Simulation summary

ZrAgNS (Pmn21) by r²SCAN → density 5.80 g/cm³, ΔE vs. competing phases 45 meV per atom, cohesion energy 5.32 eV/atom
RhGa3P2 (P3m1) by r2SCAN+rVV10 → density 5.54 g/cm³, ΔE vs. competing phases 327 meV per atom, cohesion energy 3.93 eV/atom, total DOS at the Fermi energy 0.36 per eV per atom
GdScV2Ge2 (I4mm) by r²SCAN → density 6.41 g/cm³, ΔE vs. competing phases 50 meV per atom, cohesion energy 4.83 eV/atom, total DOS at the Fermi energy 0.35 per eV per atom
Mn3SiSe5 (C222) by r2SCAN+rVV10 → density 4.44 g/cm³, ΔE vs. competing phases 30 meV per atom, cohesion energy 3.95 eV/atom
TiP2S6 (Fdd2) by r²SCAN → density 2.12 g/cm³, ΔE vs. competing phases -46 meV per atom, cohesion energy 3.94 eV/atom
NiB8 (P-1) by r²SCAN → density 3.58 g/cm³, ΔE vs. competing phases 70 meV per atom, cohesion energy 6.00 eV/atom, total DOS at the Fermi energy 0.11 per eV per atom
Sn2GaCoSb3 (Cm) by r2SCAN+rVV10 → density 7.34 g/cm³, ΔE vs. competing phases 118 meV per atom, cohesion energy 3.34 eV/atom, total DOS at the Fermi energy 0.45 per eV per atom
Ti3LaBa2H3O6 (P4/mmm) by r²SCAN → density 5.75 g/cm³, ΔE vs. competing phases 53 meV per atom, cohesion energy 5.54 eV/atom, total DOS at the Fermi energy 0.22 per eV per atom
Cr2NiIn (F-43m) by r²SCAN → density 7.72 g/cm³, ΔE vs. competing phases 206 meV per atom, cohesion energy 3.41 eV/atom, total DOS at the Fermi energy 0.58 per eV per atom
orthorhombic CrNdO3 by r2SCAN+U → density 7.02 g/cm³, ΔE vs. competing phases -118 meV per atom; vs experiment: density 7.088 g/cm³ (perovskite, from unit-cell volume)
SnHg2Cu2Se5 (P21) by r2SCAN+rVV10 → density 6.87 g/cm³, ΔE vs. competing phases 22 meV per atom, cohesion energy 2.96 eV/atom, total DOS at the Fermi energy 0.01 per eV per atom
YSbSe (P4/nmm) by r²SCAN → density 6.31 g/cm³, ΔE vs. competing phases 5 meV per atom, cohesion energy 4.59 eV/atom, total DOS at the Fermi energy 0.07 per eV per atom
LaTiCuSi (Cmmm), no spin by r²SCAN → density 5.67 g/cm³, cohesion energy 4.78 eV/atom, total DOS at the Fermi energy 0.953 per eV per atom
ZrNO4 (P-1) by r2SCAN+rVV10 → density 3.77 g/cm³, ΔE vs. competing phases 54 meV per atom, cohesion energy 5.66 eV/atom
Ge by r²SCAN → density 5.28 g/cm³, ΔE vs. competing phases 1 meV per atom, cohesion energy 3.88 eV/atom; vs experiment: density 5.36 g/cm³ (diamond cubic), cohesive energy 377 kJ/mol, or 3.91 eV per atom (atomisation enthalpy)
YVO3 (Pnma) by HSE06 → density 5.57 g/cm³, ΔE vs. competing phases -30 meV per atom
CrMg5As4 (Pm) by r2SCAN+rVV10 → density 3.82 g/cm³, cohesion energy 3.12 eV/atom, total DOS at the Fermi energy 0.224 per eV per atom
HgSnBi2 (R-3m) by r2SCAN+rVV10 → density 10.31 g/cm³, ΔE vs. competing phases 100 meV per atom, cohesion energy 2.23 eV/atom, total DOS at the Fermi energy 0.55 per eV per atom
Ru2P2Se (P21/c) by r2SCAN+rVV10 → density 7.44 g/cm³, ΔE vs. competing phases 117 meV per atom, cohesion energy 5.20 eV/atom, total DOS at the Fermi energy 0.31 per eV per atom
GaZnYO4 (P4122) by r²SCAN → density 5.66 g/cm³, ΔE vs. competing phases 144 meV per atom, cohesion energy 5.32 eV/atom
PdBiLaS5 (P21/c) by r2SCAN+rVV10 → density 5.25 g/cm³, ΔE vs. competing phases 89 meV per atom, cohesion energy 4.32 eV/atom
Nb2Sr3As4 (P21/m) by r²SCAN → density 5.17 g/cm³, ΔE vs. competing phases 89 meV per atom, cohesion energy 4.32 eV/atom, total DOS at the Fermi energy 0.52 per eV per atom
HgNi3O4 (R-3m) by r2SCAN+U → density 8.88 g/cm³, ΔE vs. competing phases 98 meV per atom
TcTa2K3O8F (Cmmm) by r²SCAN → density 6.27 g/cm³, ΔE vs. competing phases 26 meV per atom, cohesion energy 5.87 eV/atom